DFT-PBE run on Hf2ZrSiO8 in Amm2, on the lattice of Hf2ZrTiO8 finished: computed band gap = 3.27 eV
DFT-HSE06 run on Sn3As4 in No. 215 finished: computed band gap = 1.02 eV
WC run on Pt2AgZn in No. 47, -2% equibiaxial strain in (100) finished: computed band gap = 0.00 eV
revPBE run on MoSeTe, two-dimensional (2D) nanosheet, uniaxial strain ε_yy = +1.5%, y in-plane and ⊥ shortest lattice vector finished: computed band gap = 1.18 eV
WC run on CdPbO3 in No. 155 finished: computed band gap = 0.00 eV
DFT-r2SCAN run on ordered Zr0.5Ti0.5N in No. 187, -1.5% equibiaxial strain in (0001) finished: computed band gap = 0.00 eV
HSE06@PBE run on AlBPSb in No. 160, in the unit cell of GaBPSb finished: computed band gap = 1.36 eV
rev-vdW-DF2 run on Sn3CdS4 in No. 12 finished: computed band gap = 0.22 eV
PBE0@PBE run on Al3PAsSb in No. 156, shear strain of +1.5% between the [0001] and [11-20] directions finished: computed band gap = 1.74 eV
GW (G0W0 from PBE) run on cubic perovskite BaSnO3 finished: computed band gap = 2.04 eV; vs experiment: band gap = 3.1 eV (perovskite)
DFT-PBE run on CoPd3GeSi3 in No. 6, at 4 GPa finished: computed band gap = 0.00 eV
GW (G0W0 from PBE) run on H4NF in No. 186 finished: computed band gap = 9.68 eV